Within GAM, Hf2Zr2PtCu (Pm) (remark: doubtful: it includes the strain energy of another functional's geometry) is found to have an energy relative to the composition-weighted average of Hf<sub>4</sub>PtCu and Zr<sub>4</sub>PtCu in their Cmmm forms of 2.734 meV/atom. Within DFT-r2SCAN, HfZr7Pt2Cu2 (Cm) (remark: doubtful: the cells may differ in a second way, such as a distortion that only some of them made, so their differences needn't come from the stated change) is found to have an energy relative to the composition-weighted average of Hf<sub>4</sub>PtCu and Zr<sub>4</sub>PtCu in their Cmmm forms of 0.287 meV/atom.